* the gas-phase ion-pair formation e⁻ + BMe2(OMe) → BMe(OMe)⁺ + CH3⁻ + e⁻: r2SCAN-D4//ωB97X-D3(BJ) (remark: not checked against measurements) thermochemical threshold at 0 K 10.02 eV